Calculated properties

DFT (PBE) predicts that GaBP2 (R3m, rhombohedral) ((0001) plane strained biaxially by +1.6%, remaining dimensions unchanged) has a mean nearest-neighbor separation of 2.099 Å, a shortest bond length from Ga to its first coordination sphere of 2.288 Å and a longest Ga bond length in the first coordination shell of 2.373 Å.